Computed values

| Compound | Space group | System | Method | Remark | Result |
|---|---|---|---|---|---|
| trigonal intermetallic Li3LaBi2 | P-3m1, trigonal | - | DFT (PBEsol) | doubtful: the gap is so narrow that the bands may be crossed or inverted | computed smallest direct gap 0.615 eV |
| Mg2Zn5O7 | R3m | neutral Li interstitial, 42-atom cell | DFT (PBEsol) | - | computed widest gap near the Fermi level 0.807 eV; computed gap between filled and empty levels 0.000 eV |
| trigonal potassium platinum silicide (K2PtSi2) | P-3m1, trigonal | (11-20) face, 5.7 Å film | SCAN | doubtful: it includes the strain energy of another functional's geometry | surface energy 0.21 J/m2 |
| PbS | - | (001) film, about 12 Å thick | rev-vdW-DF2 | - | electron affinity 3.06 eV |